Fd-3m PrPt2(111) on P-3m1 BaMg2Sb2(0001) by r2SCAN+rVV10 -> shortest nearest-neighbor distance across the interface 2.62 angstrom, interface dipole -1.03 eV
HfO2 with an Y overlayer by r2SCAN meta-GGA (remark: a learned potential made the glass) -> work function of the separated electrode 3.08 eV
hexagonal AuSn(10-11) contact on cubic KCl(100) by r2SCAN+rVV10 with HSE06 band edges (remark: this method failed a lab check: a barrier's change between two metals on one substrate) -> n-type Schottky barrier height 3.11 eV, p-type Schottky barrier height 3.48 eV
bcc W(100) contact on monoclinic Ta2O5(111) by r2SCAN+rVV10 with HSE06 band edges (remark: this method failed a lab check: a barrier's change between two metals on one substrate) -> n-type Schottky barrier height 0.994 eV, p-type Schottky barrier height 3.69 eV; vs observed: W on Ta2O5: Schottky barrier for electrons 1 eV (PECVD film, 14 nm, Schottky emission I-V)